[rev-vdW-DF2] Cl atom transfer from adsorbed WOCl₄ to the Si-terminated (112) surface of tetragonal WSi₂, leaving WOCl₃* (remark: the barrier may be too low, as DFT didn't follow the whole path; the saddle is mainly another motion than the bond's breaking): W-Cl distance in the transition state (breaking bond) = 3.79 Å, magnitude of the transition state's imaginary frequency (rigid slab) = 13 cm-1, net Bader charge on the adsorbate in the transition state = -1.83 e, zero-point correction to the forward barrier = -0.01 eV